Simulation summary

monoclinic AlN4Sc2Y (Cm), ε_biax = +0.75% in the (100) plane / r²SCAN / average volume per atom 12 Å³/atom